At the BEEF-vdW level, a Ni substitutional on Ru (Ni_Ru) in Ru2B3 in P63/mmc (1 in 16) shows a substitution energy of 1.4 eV.

According to OFR2, P substituting for N (next to 3 Hf and 3 Sc) in Sc2HfN3 in P-3m1 (1 in 12) (remark: doubtful: it includes the strain energy of another functional's geometry) has a substitution energy of 3.8 eV.

According to GGA-PBEsol, a Ge substitutional on Al (Ge_Al) (site 2 of 2) in Zn3Al2Sn3N8 in P-4 (1 in 4) has a substitution energy of 2.4 eV.

According to optB88-vdW, As substituting for N in Li8N2Te in I41md (1 in 8) (remark: doubtful: it includes the strain energy of another functional's geometry) has a substitution energy of 0.3 eV.

According to r²SCAN+D3(BJ), a Ga substitutional on Al (Ga_Al) (4-fold site) in Ca2Al2O5 in Fmmm (1 in 8) has a substitution energy of 2.9 eV.

According to LDA, an I substitutional on Se (I_Se) (site 2 of 3) in β-Ga2Se3 in Cc (1 in 30) (remark: doubtful: it includes the strain energy of another functional's geometry) has a substitution energy of 1.2 eV.

At the LDA level, Ge substituting for As (site 2 of 5) in In2Ga2BAs5 in Cm (1 in 15) (remark: doubtful: it includes the strain energy of another functional's geometry) shows a substitution energy of 0.8 eV.

According to PET-OMAD-S (machine-learned potential), a Sb substitutional on Se (Sb_Se) (site 4 of 7) in Hf3Ta2S3Se7 in P3m1 (1 in 21) (remark: doubtful: it includes the strain energy of another functional's geometry) has a substitution energy of 2.3 eV.

According to r²SCAN+D3(BJ), a Br substitutional on S (Br_S) in Ag2HgSiSSe3 in Cm (1 in 4) has a substitution energy of 0.6 eV.

At the SOGGA level, an Al substitutional on Ga (Al_Ga) in Ga2Ti2O7 in P21/c (1 in 8) (remark: doubtful: it includes the strain energy of another functional's geometry) shows a substitution energy of -2.6 eV.

According to rMS-RPBEl, a Sn substitutional on In (Sn_In) in Mg2Pd9In in P4/mmm (1 in 4) (remark: doubtful: it includes the strain energy of another functional's geometry) has a substitution energy of -0.4 eV.

According to GGA-PBEsol, a Cr substitutional on In (Cr_In) in delafossite AgInO2 (1 in 7) has a substitution energy of -0.8 eV.

According to HSE06+D3(BJ), an As substitutional on S (As_S) (site 4 of 4) in VSn3S4Te4 in P3m1 (1 in 12) (remark: doubtful) has a substitution energy of 1.6 eV.

At the GGA-PBEsol level, Ti substituting for Bi in LaIn2BiTe4 in P2/m (1 in 4) shows a substitution energy of -0.7 eV.

According to HSE, a Ga substitutional on Si (Ga_Si) (site 2 of 2) in MgHgSi2As4 in I-4 (1 in 16) has a substitution energy of 0.5 eV.

According to HSE, a Ti substitutional on Ta (Ti_Ta) in D022 TaPd3 (1 in 9) has a substitution energy of -0.6 eV.

At the GGA-PBEsol level, a B substitutional on Si (B_Si) in Cu2MnSiSe4 in I-42m (1 in 4) shows a substitution energy of 0.9 eV.

At the HSE level, a Cd substitutional on Pd (Cd_Pd) (next to 7 Ge and 1 Pd) in Pd3Ge4 in R-3m (1 in 12) shows a substitution energy of 2.0 eV.

According to LDA, a Be substitutional on Ga (Be_Ga) (next to 1 As, 2 P and 1 Sb) in Ga3PAsSb in Pmn21 (1 in 12) (remark: doubtful: it includes the strain energy of another functional's geometry) has a substitution energy of 0.4 eV.

According to GGA-PBEsol, Ga substituting for Cd (4-fold site) in NaCd4As3 in R-3m (1 in 16) has a substitution energy of 0.2 eV.

At the optB88-vdW level, Hf substituting for Zr in Zr2PdAl in P4/mmm (1 in 16) (remark: doubtful: it includes the strain energy of another functional's geometry) shows a substitution energy of 0.1 eV.

According to OFR2, Ti substituting for Hf in HfNiCuIn in F-43m (1 in 8) (remark: doubtful: it includes the strain energy of another functional's geometry) has a substitution energy of 0.3 eV.

At the PET-OMAD-S+D3(BJ) (machine-learned potential) level, a P substitutional on Se (P_Se) (site 3 of 3) in ordered GaSe0.75S0.25 in Pmc21 (1 in 12) shows a substitution energy of 1.2 eV.

At the PET-OMat-S (machine-learned potential) level, an As substitutional on Te (As_Te) in Li2PdTeO6 in R3 (1 in 4) shows a substitution energy of 0.2 eV.